First-principles data

Formula, Space group, System, Method, Remark, "E_rel (reference: Cm ordering, 54% unlike pairs) [meV/atom]"
In8P3Sb5, Cm, Cm order with 29% unlike pairs, MS-B86bl, doubtful: it includes the strain energy of another functional's geometry, 6.756